DFT results

Compound & System & Method & Remark & Mean energy of the third-lowest minority-spin Ti d level in the conduction band (above the valence band edge) [eV] & Bottom of the third-lowest minority-spin Ti d level in the conduction band (above the valence band edge) [eV] & Top of the third-lowest minority-spin Ti d level in the conduction band (above the valence band edge) [eV] & Filling of the third-lowest minority-spin Ti d level in the conduction band [%] & Share on Ti of the third-lowest minority-spin Ti d level in the conduction band [%] \\
\hline
α-Ga2O3 (R-3c) with Ti on 3.12% of the Ga sites (1.3×10²¹ cm⁻³) & periodic array of neutral dopants, at the undoped r2SCAN lattice, site symmetry 1, no spin-orbit coupling & TASK on r2SCAN geometries & not checked against measurements; another form is close in energy, and other methods may prefer it & 7.97 & 7.73 & 8.17 & 0.0 & 41 \\